First-principles data

anatase TiO2 in I41/amd, Cu on Ti's site, charge +2, spin 5/2, about Cs symmetry, nucleus: Cu with 6 O at 1.93 to 2.01 Å, part of the defect and with the most spin by HSE06 (remark: transition-metal guests' couplings missed their lab check; a lower, rearranged state exists; the orbital term is left out, and may be large) -> axial ⁶³Cu hyperfine coupling b (A∥ = a + 2b) -2.53 MHz